With GGA-PBEsol, we obtain for NbTaN$_2$ (11$\bar{2}$0) (P$\bar{6}$m2, no. 187) (4.4 Å thick layer) a surface energy γ of 3.36 J/m2.

With r²SCAN, we obtain for a neutral bismuth vacancy defect (Vac$_\text{Bi}$) in BiAu$_2$ (Fd$\bar{3}$m, no. 227) (supercell of 24 atoms) a mean density of states in a window of roughly ±0.4 eV centred on E$_F$ of 0.321 states/eV per atom.